{"compound": "Hf4TiC5", "system": "(100) film, about 7 Å thick ({310} on the underlying cubic axes), with Ge for the outermost C", "method": "HSEsol+SOC", "calculated band gap [eV]": 0.00}
{"compound": "MgLuAlO4(11-20) surface", "space_group": "No. 160", "system": "6.7-Å-thick slab", "method": "DFT (PBEsol)", "calculated band gap [eV]": 3.32}
{"compound": "CdBr2", "space_group": "P63mc", "system": "sheet, 1 layer", "method": "HSE06+D3", "calculated band gap [eV]": 4.55, "measured": "bulk CdBr2 (R-3m): band gap 4.5 eV"}
{"compound": "CaBe2P2(11-20) surface", "space_group": "No. 164", "system": "9.3-Å-thick slab", "method": "DFT (r2SCAN)", "calculated band gap [eV]": 1.50}
{"compound": "Sc7Ge2Te2", "space_group": "Imm2", "method": "hybrid DFT (HSE06)", "calculated band gap [eV]": 0.00}
{"compound": "In2Al3GaTe5Se", "space_group": "No. 8", "method": "mBJ", "calculated band gap [eV]": 2.01}
{"compound": "Mg6AuGa", "space_group": "No. 139", "method": "DFT (r2SCAN)", "calculated band gap [eV]": 0.00}
{"compound": "ScZr2Ni2(100) surface", "space_group": "No. 127", "system": "14.5-Å-thick slab", "method": "HSE12s", "calculated band gap [eV]": 0.00}
{"compound": "TaTiMoAl8Ni", "space_group": "P3m1", "method": "N12-SX", "calculated band gap [eV]": 0.00}
{"compound": "Y2Pt2In3(110) surface", "space_group": "No. 12", "system": "11.9-Å-thick slab", "method": "HISS+SOC", "calculated band gap [eV]": 0.00}
{"compound": "Ba4AsP(101) surface", "space_group": "No. 123", "system": "17.6-Å-thick slab", "method": "r2SCAN+D3(BJ)", "calculated band gap [eV]": 0.00}
{"compound": "Ti4CrN4", "space_group": "No. 87", "method": "hybrid DFT (HSE06)", "calculated band gap [eV]": 0.00}
{"compound": "Cu2ZrS3", "space_group": "No. 11", "system": "free-standing 2D crystal, N = 3 layers", "method": "HSE06+D3", "calculated band gap [eV]": 1.54}
{"compound": "Hf2TiSnS6Se2", "space_group": "No. 8", "method": "DFT (PBEsol)", "calculated band gap [eV]": 0.00}
{"compound": "MgHf2O5(010) surface", "space_group": "No. 63", "system": "10.3-Å-thick slab", "method": "DFT (PBEsol)", "calculated band gap [eV]": 3.46}
{"compound": "Sr2NbN3(001) surface", "space_group": "No. 15", "system": "12.5-Å-thick slab", "method": "hybrid DFT (HSE06)", "calculated band gap [eV]": 2.79}
{"compound": "Cu4HfZrSe6", "space_group": "No. 6", "method": "PBE0", "calculated band gap [eV]": 1.78}
{"compound": "FrCrSe2(11-20) surface", "space_group": "No. 166", "system": "7.7-Å-thick slab", "method": "HISS", "calculated band gap [eV]": 1.40}
{"compound": "Ti2RuSi2", "space_group": "P4/mbm", "system": "(100) surface, 12.3 Å film", "method": "hybrid DFT (HSE06)", "calculated band gap [eV]": 0.00}
{"compound": "Ba3LaAg4", "space_group": "P4/mmm", "system": "(110) surface, 8.3 Å film", "method": "hybrid DFT (HSE06)", "calculated band gap [eV]": 0.00}
{"compound": "BaSr4Ca8", "space_group": "No. 12", "method": "HSE12", "calculated band gap [eV]": 0.00}
{"compound": "LiO2", "space_group": "Pbca", "method": "vdW-DF3-opt1", "calculated band gap [eV]": 0.29}
{"compound": "NaSr3PbB3N6", "space_group": "No. 166", "method": "mTASK", "calculated band gap [eV]": 2.96}
{"compound": "Ca3InN3(0001) surface", "space_group": "No. 176", "system": "12.5-Å-thick slab", "method": "BLYP", "calculated band gap [eV]": 0.86}
{"compound": "SrGa5(10-10) surface", "space_group": "No. 191", "system": "11.8-Å-thick slab", "method": "DFT (PBEsol)", "calculated band gap [eV]": 0.00}
{"compound": "Y2Pd2Ga", "space_group": "P4/mbm", "system": "(100) surface, 11.2 Å film", "method": "hybrid DFT (HSE06)", "calculated band gap [eV]": 0.00}
{"compound": "Ag3Hg2In3Te4Se4", "space_group": "No. 3", "method": "DFT (PBEsol)", "calculated band gap [eV]": 0.00}
{"compound": "La6RhCo2", "space_group": "No. 162", "method": "HISS", "calculated band gap [eV]": 0.00}
{"compound": "LaScRhSi2", "space_group": "I-4m2", "system": "(100) surface, 6.2 Å film", "method": "TASK", "calculated band gap [eV]": 0.00}
{"compound": "Al2Se3", "space_group": "No. 156", "system": "free-standing 2D crystal, number of layers: 1", "method": "DFT (LDA)", "calculated band gap [eV]": 1.29, "measured": "bulk Al2Se3 (wurtzite, P63mc): band gap 3.1 eV (298 K)"}
{"compound": "AlTiTaO6(100) surface", "space_group": "No. 102", "system": "9.2-Å-thick slab", "method": "DFT (r2SCAN)", "calculated band gap [eV]": 2.89}
{"compound": "SrGa2Al(001) surface", "space_group": "No. 62", "system": "11.4-Å-thick slab", "method": "hybrid DFT (HSE06)", "calculated band gap [eV]": 0.00}